Computed values

## tetragonal Cd<sub>4</sub>SnSiO<sub>8</sub> (I-4)
PBEsol results
a-axis lattice constant: 7.634 Å
lattice parameter c: 6.958 Å
theoretical density: 5.933 g/cm3
mean NN distance: 1.917 Å
shortest Si–neighbor distance in the first coordination shell: 1.657 Å
longest Si bond length in the first coordination shell: 1.657 Å

## orthorhombic TiTaRuCo<sub>5</sub> (Pmm2)
r2SCAN+rVV10 results
remark: doubtful: it includes the strain energy of another functional's geometry
formation energy from the elements: -0.09 eV per atom

## hexagonal GaP (gallium(III) phosphide) (P-6m2)
WC results
DOS within ~0.2 eV of E<sub>F</sub>: 0.403 states/eV per atom

## GeSe (germanium monoselenide), atomically thin sheet, lattice fixed to that of GeS
optB88-vdW results
remark: doubtful: it relaxed to a cell whose proportions differ from the given one's by over 8%
E<sub>vac</sub> − E<sub>CBM</sub>: 3.82 eV